DFT results

crystal  case  theory  remark  ⁷¹Ga NMR quadrupolar coupling parameter C_Q [MHz]
amorphous InGaZnO₄ cooled from the melt at 3 K/ps  Ga atom (bonded to 4 O; 2.89 Å from the defect) at an O vacancy holding two H (charge +2; as one H on metal and a hydroxyl; the missing O was bonded to 3 Ga; nearest metals Ga at 1.6 Å, Ga at 2.1 Å, Ga at 2.7 Å, Ga at 2.9 Å and In at 3.4 Å)  HSE06 on r2SCAN geometries  such values missed their lab check; a learned potential made the glass; includes a lasting rearrangement of the glass  18.0